First-principles data

Calculations on HfTaNbSi<sub>6</sub> (P2) with MACE-MPA-0 (machine-learned potential) (remark: without LO-TO splitting) yield a highest zone-center phonon frequency of 367 cm-1.
With DFT-LDA, we obtain for Pb<sub>2</sub>ZrSnO<sub>6</sub> (P4mm) (remark: without LO-TO splitting) a highest zone-center phonon frequency of 788 cm-1.